First-principles data

Crystal & Space group & Case & Functional & Remark & Result \\
\hline
Zn3SSe2 & P3m1 & neutral Zn vacancy (next to 1 S and 3 Se), 24-atom cell & PBEsol & doubtful: the moment doesn't fit the electron count, so bands are partly filled on this k-mesh & net spin magnetization integrated over the cell 0.721 Bohr magnetons; maximum atom-resolved spin moment 0.078 Bohr magnetons \\
In2AlSb3(100) slab & I-4m2 & 9.1 Å thick layer & PBEsol & - & VBM depth below vacuum 4.65 eV \\